Computed values

Formula; Symmetry; System; Functional; Remark; Defect formation energy [eV]
YLa2Sb2; P4/mbm, No. 127; neutral vacancy on the Sb sublattice, 30-atom supercell, elemental reference states; PET-MAD-S 1.6 (machine-learned potential); -; 3.76
Mg5NiO6; C2/m; neutral O vacancy (site 2 of 2), 36-atom cell, from the pure elements; WC; doubtful: it includes the strain energy of another functional's geometry; 6.01
TaPd6Al; P4/mmm; neutral Ta-on-Al antisite, 32-atom cell, from the pure elements; SOGGA11; -; 1.57
AlPt6Mg5; Immm, No. 71; neutral Pt on the Mg site (site 2 of 3), 24-atom supercell, elemental reference states; SCAN+rVV10; doubtful: it includes the strain energy of another functional's geometry; 1.96
WTaS2Se2; P3m1, No. 156; neutral Se on the W site, 24-atom supercell, elemental reference states; LDA; doubtful: it includes the strain energy of another functional's geometry; 4.61
CuAgRb2Br4Cl2; I4/mmm, No. 139; neutral H interstitial defect, 40-atom supercell, elemental reference states; PBEsol; doubtful; -0.10
TaLaN2O; Pbcm, No. 57; neutral vacancy on the Ta sublattice, 40-atom supercell, elemental reference states; HSE06; doubtful: it includes the strain energy of another functional's geometry; 14.80
Zn2Mg2Se3Te; Cm, No. 8; neutral vacancy on the Te sublattice, 32-atom supercell, elemental reference states; PBEsol; -; 2.99